Calculated properties

Formula; Case; Functional; Remark; Quadrupole coupling C_Q of ¹⁷O [MHz]; Field-gradient asymmetry η
a-InGaZnO4 model prepared by cooling at 3 K/ps; "O atom (bonded to 1 In, 1 Ga and 2 Zn; 2.84 Å from the defect) at an O vacancy holding one H (charge +1; as H on metal; the missing O was bonded to 3 In and 1 Zn; nearest metals In at 2.1 Å, In at 2.1 Å, In at 2.5 Å, Zn at 2.7 Å and Ga at 3.1 Å)"; r²SCAN; "such values missed their lab check; a learned potential made the glass; the sign means little, as η is near 1"; 2.46; 0.92